Compound, Space group, Method, Result
HfCu2Ga2, P4/nmm, r2SCAN meta-GGA, principal EFG component Vzz at the Hf site 15.4 ×10²¹ V/m²; asymmetry parameter of the electric field gradient at Hf 0.00; magnitude of e²qQ/h at the Hf site 1257 MHz; maximum hafnium nuclear quadrupole resonance (NQR) frequency 269 MHz
EuMgPd, Pnma, r2SCAN meta-GGA, perceptual lightness L* 81; a* value 0.00; CIELAB b* 8; C*ab 8
C1 Mg1 Sb1 Sc2, "P4/mmm, no. 123", r2SCAN meta-GGA, bandgap calculated with spin–orbit coupling (SOC) 0.00 eV
La5Co3, P-1, r2SCAN meta-GGA, single-crystal elastic constant C45 -3.5 GPa; single-crystal elastic constant C46 0.6 GPa; single-crystal elastic constant C56 -0.3 GPa